DFT results

Mg3IrAg2In3 (P-62m) by r2SCAN → volume-specific absorption cross-section σ_abs/V of a small sphere in H₂O (400–700 nm) 13 μm²/μm³, volume-specific absorption cross-section σ_abs/V of a small sphere in H₂O (700–1350 nm) 3.3 μm²/μm³